Computed values

- GeClBr (space group #12), at p = 4 GPa: GAM theoretical bandgap energy 2.25 eV
- AsOF (space group #4), relaxed from P21: rev-vdW-DF2 polycrystalline shear modulus in the Voigt-Reuss-Hill approximation 10.14 GPa, isotropic Young's modulus in the Voigt–Reuss–Hill (VRH) scheme 24.85 GPa, Poisson's ratio (Voigt–Reuss–Hill average) 0.225
- MgPt4PdSb (space group P4/mmm): MACE-MPA-0 (machine-learned potential) C44 64.88 GPa, Poisson's ratio (Voigt–Reuss–Hill average) 0.340, longitudinal sound velocity vl (polycrystalline) 4.064 km s⁻¹, aggregate shear-wave velocity VS 2.003 km s⁻¹, Debye temperature from elastic constants 259.2 K
- MgCdZnSe3 (space group #186), at p = 3 GPa: r²SCAN hole effective mass mh* harmonically averaged over directions 0.514 m_e, median optical transition energy 6.170 eV
- ScCuS2O8 (space group #12): MACE-MPA-0 (machine-learned potential) (remark: doubtful: it relaxed to a cell whose proportions differ from the given one's by over 8%; without LO-TO splitting) top zone-centre optical mode 1144 cm-1
- Cu2SnSeTe2 (space group #36): SevenNet-0 (machine-learned potential) (remark: without LO-TO splitting) top zone-centre optical mode 172 cm-1
- NiPt (space group #51): r²SCAN volume 13.2 A^3/atom
- YPt2Ge2 (space group #129): PET-OMat-S (machine-learned potential) volume 18.7 A^3/atom
- BaPbCl4 (space group P4/mmm): HSE ΔEf -1.98 eV/atom
- PtRhNiAl3 (space group P4mm), +1.2% uniaxial strain along [110]: r2SCAN+rVV10 density of states within about 0.2 eV of the Fermi energy 0.375 states/eV per atom, strain energy Es 1.027 meV atom⁻¹, uniaxial stress σ (positive in tension) 1.901 GPa
- KVHFBr2 (space group #47), lattice parameters set to KVHFCl2 values: GGA-PBEsol theoretical bandgap energy 0.00 eV
- PdAuIn (space group #107), -2.25% uniaxial deformation along [001], cell otherwise fixed: WC density of states within about 0.2 eV of the Fermi energy 0.360 states/eV per atom, mean Fermi velocity ⟨vF⟩ 10.33 10⁵ m/s
- Mn2C (space group #58): DFT-LDA density of states within about 0.2 eV of the Fermi energy 1.369 states/eV per atom, spin polarization near EF 38.39 %, largest single-site spin moment (m_max) 1.203 μ_B
- C6H8Cl2N2Ni (space group P2/c): HSE theoretical bandgap energy 3.69 eV
- MnGa2Se4 (space group #82): r²SCAN total magnetic moment per atom 0.71 μ_B/atom
- CdAsP (space group #5): HSEsol density of states within about 0.2 eV of the Fermi energy 0.236 states/eV per atom